{"formula": "2H-WSe2", "sg": "P63/mmc, No. 194", "case": "Ru_W", "xc": "G₀W₀@r2SCAN + r2SCAN+rVV10 relaxation energies", "remark": "less sure for a partly filled d or f shell; a charge may not be stable; not converged with the cell's size; not checked against measurements", "charge-state transition level (2+/+) referenced to the VBM [eV]": 0.04}
{"formula": "BN", "sg": "F-43m", "case": "interstitial Cr", "xc": "DD-RSH-CAM", "remark": "a lower state may be missing; less sure for a partly filled d or f shell; this method missed its lab check", "charge-state transition level (3+/2+) referenced to the VBM [eV]": 0.89, "charge-state transition level (3+/2+) under the CBM [eV]": 5.65, "charge-state transition level (2+/+) referenced to the VBM [eV]": 2.16, "charge-state transition level (2+/+) under the CBM [eV]": 4.38, "charge-state transition level (+/0) referenced to the VBM [eV]": 3.69, "charge-state transition level (+/0) under the CBM [eV]": 2.85}